DFT results

compound & case & functional & remark & result \\
\hline
wurtzite AlN alloyed with Ga and Lu at 4.17% and 4.17% of the cation sites, respectively & no applied stress, one SQS realization with cell contents Al₄₄Ga₂Lu₂N₄₈ & r2SCAN+rVV10 & - & average Z*_Born(Al) for directions perpendicular to c 2.55 e; average Born effective charge of Al along the c axis 2.70 e; average Z*_Born(Ga) for directions perpendicular to c 2.56 e; average Born effective charge of Ga along the c axis 2.64 e; average Z*_Born(Lu) for directions perpendicular to c 2.78 e; average Born effective charge of Lu along the c axis 3.06 e \\
gas-phase dissociative electron attachment e⁻ + Ti(tBu)Cl3 → Ti(tBu)Cl2⁻ (rearranged) + Cl & - & B2GP-PLYP-D3(BJ)//ωB97X-D3(BJ) & not checked against measurements & 0 K thermochemical threshold energy 3.09 eV \\
aqueous half-reaction [Cu(CN)(H2O)4]⁺ + e⁻ ⇌ [Cu(CN)(H2O)3] + H2O & ligand, in any protonation state: cyanide & PBE0-D3(BJ)/SMD//B3LYP-D4 with no outer waters and a literature proton hydration energy & the same calculation in ωB97M-V/SMD missed its lab check; the method's mean absolute error on like measurements is 0.38 V & E° vs SHE 0.73 V \\
the gas-phase dissociative ionization e⁻ + RhCp(py) → RhCp + pyridine⁺ + 2 e⁻ & py: pyridine & ωB97M-V//ωB97X-D3(BJ) & not checked against measurements & 0 K thermochemical threshold energy 11.00 eV \\